Crystal  Method  Bi-O bond length to the leaving ligand in the reactant [angstrom]  Total Wiberg-Mayer bond order to the leaving ligand  Relaxed stretching force constant of the bond being broken [N/m]  Σq_Bader over the atoms of the leaving ligand, reactant state [e]  Electronic dissociation energy with fragments kept at their geometries in the reactant [kJ mol⁻¹]
gas-phase reaction Bi(OH)2 → Bi(OH) + OH  PBE0-D3(BJ)  2.065  0.81  268  -0.60  310